First-principles data

| crystal | case | theory | remark | result |
|---|---|---|---|---|
| oxygen interstitial (O_i) in amorphous In-Zn oxide with In:Zn = 2:1 | averaged across sites | DFT-r2SCAN | a learned potential made the glass; not checked against measurements, and a related check on crystals missed; the RPA puts such levels lower in energy | (2-/0) charge transition level below the CBM 0.49 eV |
| SiO2-covered Si(001) | O atom (bonded to 2 Si at 1.61 to 1.66 Å with an angle of 135°; 3.6 Å from the defect's centre; 0.5 Å into the Si from the interface) at a Si dangling bond (backed by three Si, a model of the Pb1 centre) with Sb in place of the Si (charge 0; 0.3 Å into the Si from the interface) in a stack | r²SCAN ΔSCF on HSE06 geometries | atoms' shifts narrowly missed their lab check; one small model of the interface; includes this model's interface dipole | ΔEB(O 1s) referenced to the average line position inside the a-SiO2 layer without the defect -1.48 eV |